Calculated properties

Crystal  Symmetry  Case  Theory  Remark  Result
As₄Ba₃In₂  C2/m, no. 12  -  DFT-PBEsol  -  compression modulus 33 GPa
AgAsGa₂Se₂  I4̄m2, no. 119  (100) surface, 4.0 Å film  HSE12  -  ionization potential 5.04 eV
Ag₂InSr₂  C2/c, no. 15  -  PET-MAD-S 1.6 (machine-learned potential)  -  Voigt–Reuss–Hill shear modulus 14.08 GPa; E_VRH 37.35 GPa; Poisson's ratio (Hill) 0.326; aggregate compressional wave velocity VP 3.042 km s⁻¹; speed of sound (shear waves, polycrystal) 1.545 km s⁻¹; elastic-constant Debye temperature TD 168.8 K
Ag₅In₂Sn₂  P1̄, no. 2  (010) surface, 20.3 Å film  DFT (r2SCAN)  -  work function Φ 4.07 eV
ZrPd5Ag2  I4/mmm  -  DFT (r2SCAN)  -  density of states N(E) averaged over approximately EF ± 0.2 eV 0.331 states/eV per atom
Ag₄O₄STe  P2₁3, no. 198  substitutional C impurity at the S site, 1 in 4  DD-RSH-CAM  doubtful: a hybrid seldom loses a moment, so this one has probably kept a false state from its start  theoretical largest spacing between adjacent energy levels near the Fermi level 0.774 eV; theoretical E_LUMO − E_HOMO 0.774 eV; net spin magnetisation per cell 0.000 Bohr magnetons; maximum spin magnetic moment on a single atom 0.273 Bohr magnetons
GaNb  I4₁/amd, no. 141  -  DFT (LDA)  -  density of states N(E) averaged over approximately EF ± 0.2 eV 0.295 states/eV per atom
Cs₂SnTe₄Zn₂  C2/m, no. 12  (010) surface, 9.0 Å film  N12-SX  -  ionization potential 4.07 eV
Cd2OSe  Cmc21  (100) surface, 3.7 Å film  DFT (LDA)  doubtful: it includes the strain energy of another functional's geometry  surface formation energy 0.54 J/m^2
AlGa₂In₄P₇  R3m, no. 160  neutral Al-on-Ga antisite (site 1 of 2), 42-atom cell, from the pure elements  OFR2  doubtful: it includes the strain energy of another functional's geometry  E_form -0.44 eV
IMg₄S₄Te₁₁Zn₁₂  Cm, no. 8  -  hybrid DFT (HSE06)  -  theoretical E_LUMO − E_HOMO 0.000 eV
KAuS3  C2/c  (001) surface, 10.3 Å film  PET-OMat-S (machine-learned potential)  -  surface formation energy 0.04 J/m^2